Relaxed structures from a DFT study of an O vacancy near the interface of amorphous La2O3 on amorphous SiO2

They can include metastable forms and reference structures, such as a clean host or a free molecule. Learned potentials proposed many of the starting structures, and made any amorphous part.

A reaction's end (H2La36O123Si35), relaxed in HSE06:
196
Lattice="11 0 0 0 11 0 0 0 26.0342" pbc="T T T"
Si 1.345 3.863 0.055
La 4.853 10.397 0.142
O 5.668 8.07 0.266
O 0.968 8.134 0.354
La 1.303 0.867 0.48
O 7.387 10.792 0.613
La 8.681 2.982 0.764
O 2.695 3.325 0.847
O 9.955 0.375 0.857
O 0.081 3.257 0.856
La 10.318 6.397 0.902
O 2.959 10.47 1.132
La 2.806 6.911 1.38
O 6.131 3.225 1.535
O 8.767 4.924 2.179
La 7.259 8.902 2.425
O 9.492 8.139 2.521
O 5.338 10.499 2.461
O 0.911 6.031 2.581
O 8.617 2.032 2.84
La 6.467 5.242 2.819
O 1.303 0.996 2.94
O 4.097 5.624 2.922
La 10.055 0.074 3.325
La 6.382 1.418 3.419
La 2.691 3.732 3.352
O 2.755 8.214 3.361
La 3.016 10.542 3.503
O 6.375 7.447 4.005
O 4.213 2.289 4.092
La 9.609 3.862 4.202
La 0.21 7.538 4.154
O 7.912 10.214 4.241
O 7.045 4.087 4.615
O 0.501 9.817 4.743
O 0.972 3.568 4.917
La 4.009 7.049 4.926
O 10.031 1.613 5.104
O 3.523 4.85 5.599
O 10.085 5.757 5.589
O 6.373 1.37 5.744
La 1.138 1.487 5.921
O 1.811 7.3 6.023
La 7.316 8.625 6.01
O 2.996 10.793 6.009
La 5.312 3.417 6.1
La 8.453 1.068 6.647
La 1.373 5.109 6.733
O 5.176 8.214 6.828
La 1.385 9.373 6.98
O 10.583 10.879 7.547
O 8.636 3.189 7.597
La 8.748 5.649 7.63
O 7.304 10.298 7.636
O 8.767 7.929 7.664
La 4.842 10.588 7.695
O 1.342 2.803 7.829
O 6.166 5.005 8.014
O 4.977 2.074 8.258
O 10.867 5.358 8.602
O 2.805 9.852 8.668
O 2.9 5.503 8.821
La 4.843 6.838 8.987
La 9.296 9.725 9.078
La 6.912 3.092 9.224
La 3.103 3.033 9.342
La 10.43 3.111 9.396
O 8.851 1.308 9.816
O 5.201 9.187 9.82
O 8.43 4.79 9.946
La 1.212 6.226 10.386
O 0.068 8.505 10.479
O 1.261 3.814 10.739
O 2.666 1.281 10.889
La 2.94 9.882 10.874
O 6.18 6.595 11.117
O 3.239 7.329 11.164
O 8.53 9.83 11.371
O 4.286 3.835 11.496
O 6.667 2.485 11.595
H 9.499 3.278 11.612
La 6.406 8.87 11.673
La 8.641 1.153 12.033
La 8.08 5.354 12.016
Si 5.476 3.206 12.415
O 4.901 10.566 12.437
La 2.043 2.643 12.549
O 10.742 6.285 12.613
La 10.293 8.76 12.612
La 4.308 6.113 12.754
O 1.546 9.761 13.016
O 0.033 1.605 13.072
O 6.116 4.464 13.198
O 1.998 5.04 13.29
O 4.684 2.113 13.371
O 8.229 7.564 13.353
H 8.769 3.291 13.548
Si 4.771 0.508 13.713
Si 0.603 5.638 13.821
O 5.722 7.698 13.872
O 9.536 10.754 13.93
O 3.332 0.249 14.43
Si 10.613 0.826 14.432
Si 2.052 10.232 14.459
O 10.685 4.513 14.6
Si 7.169 7.737 14.578
O 6.082 0.351 14.675
Si 9.46 3.486 14.848
O 0.945 6.825 14.935
O 0.877 0.11 15.192
O 2.509 8.911 15.3
O 7.391 9.158 15.349
O 9.963 2.042 15.37
O 3.537 6.389 15.423
O 7.443 6.608 15.724
Si 2.233 7.39 15.731
O 8.283 4.118 15.756
Si 6.721 10.504 15.905
O 5.65 4.798 16.208
Si 7.239 5.177 16.414
Si 4.23 5.448 16.606
O 7.822 0.383 16.708
O 5.493 10.173 16.904
O 3.111 4.331 16.961
O 2.094 7.388 17.346
O 0.978 2.895 17.742
O 4.468 6.434 17.864
Si 8.299 1.146 18.045
O 7.604 5.175 18.003
O 9.906 1.33 18.144
O 7.591 2.596 18.176
Si 2.389 3.545 18.179
Si 3.323 7.452 18.416
Si 5.204 9.873 18.456
O 3.419 2.382 18.604
O 3.918 8.923 18.563
Si 10.77 2.548 18.773
O 9.779 3.831 18.912
Si 8.158 3.938 18.898
O 6.53 9.16 19.091
O 4.852 0.249 19.232
O 7.862 0.355 19.369
O 1.979 4.533 19.401
Si 3.78 1.32 19.764
O 2.839 6.941 19.84
Si 7.607 9.927 20.036
O 0.387 2.172 20.23
O 2.448 0.548 20.251
O 9.049 9.22 20.262
O 7.651 4.033 20.421
Si 2.508 5.537 20.551
O 4.411 2.188 20.978
Si 1.127 1.001 21.085
O 3.844 4.835 21.114
O 0.318 8.201 21.234
O 0.072 10.794 21.166
Si 10.264 9.417 21.342
O 6.829 10.16 21.419
O 1.484 5.934 21.749
Si 4.407 3.534 21.868
Si 7.467 3.802 22.002
Si 1.334 7.482 22.275
O 2.853 8.097 22.253
O 5.89 3.861 22.359
O 1.666 1.513 22.522
O 8.019 2.351 22.502
O 8.165 4.996 22.811
O 9.554 9.44 22.781
Si 6.302 10.082 22.91
O 4.752 9.68 23.09
O 3.525 3.296 23.203
Si 3.863 8.371 23.465
O 6.388 0.532 23.611
O 7.17 9.001 23.731
Si 2.476 2.159 23.778
O 4.881 7.18 23.82
O 0.834 7.761 23.779
Si 7.553 1.644 23.9
Si 8.753 8.701 23.948
O 9.017 7.129 23.99
Si 8.32 5.683 24.265
O 8.787 0.864 24.624
O 1.369 2.954 24.673
O 3.372 1.306 24.811
O 3.045 8.683 24.841
O 0.944 10.312 24.799
O 6.969 2.715 24.916
O 6.885 5.993 24.976
Si 1.341 8.804 24.986
O 9.203 4.895 25.309
Si 5.517 6.808 25.293
O 9.152 9.299 25.39
La 4.854 3.441 25.757
O 1.365 5.434 25.909
Si 8.818 10.815 25.915
O 4.564 5.722 26.003
